TaSi2 (P6_222), N interstitial, lowest-energy site, N coordinated by 2 Si and 1 Ta, N from NH3 with H2 as by-product
functional: PBEsol on rescaled r²SCAN geometries
remark: not checked against measurements
solution energy without ZPE correction: 2.87 eV
impurity solution energy after r2SCAN zero-point correction: 2.48 eV

Zr (P63/mmc), In on Zr's site
functional: PBEsol on r²SCAN geometries
remark: not checked against measurements
heat of solution of In from bulk indium: -0.82 eV

Ta2N (P-31m), S interstitial, minimum-energy configuration, S uptake from S2 gas
functional: r²SCAN+rVV10 on rescaled r²SCAN geometries
remark: not checked against measurements; the lowest interstitial has a host atom off its site, which may take a high barrier to reach; in the undisturbed crystal it would dissolve less, bind to vacancies more strongly and perhaps move faster
solution energy without ZPE correction: 1.97 eV
impurity solution energy after r2SCAN zero-point correction: 2.03 eV

Ni3Si (Pm-3m), K on the Si site, chemical potentials bounded by the elemental phases or spontaneous vacancy formation, competing compounds not considered
functional: optB86b-vdW on r²SCAN geometries
remark: not checked against measurements
K impurity formation energy in the Ni-rich limit, referenced to bulk K: 4.52 eV
K impurity formation energy in the Si-rich limit, referenced to bulk K: 6.33 eV

extra Rh atom in amorphous phosphosilicate with eight Si per P, in charge state +2, E_F = (E_VBM + E_CBM)/2, averaged over the most favourable site per cell
functional: r2SCAN meta-GGA
remark: not checked against measurements; the glass is a bond-switching model
insertion energy relative to bulk Rh: 5.37 eV
E_sol (ref. free Rh atom): -0.04 eV

Al3Ru2 (I4/mmm), P interstitial, lowest-energy site, P coordinated by 2 Al and 4 Ru, P from PH3 with H2 as by-product
functional: r²SCAN+rVV10 on rescaled r²SCAN geometries
remark: not checked against measurements
solution energy without ZPE correction: 2.49 eV
impurity solution energy after r2SCAN zero-point correction: 2.33 eV

TiSi (Pnma), Re on the Si site, chemical potentials bounded by the elemental phases or spontaneous vacancy formation, competing compounds not considered
functional: RPBE on r²SCAN geometries
remark: not checked against measurements
Re impurity formation energy in the Ti-rich limit, referenced to bulk Re: 0.82 eV
Re impurity formation energy in the Si-rich limit, referenced to bulk Re: 2.30 eV

Ag (Fm-3m), Rh on Ag's site
functional: r2SCAN meta-GGA
remark: not checked against measurements
heat of solution of Rh from bulk rhodium: 0.58 eV